## KSe in P-62m
r²SCAN results
E<sub>f</sub>: -1.1 eV atom⁻¹

## MgGa<sub>2</sub>Te<sub>4</sub> in I-42m
r²SCAN+rVV10 results
cell volume per atom: 32 Å3/atom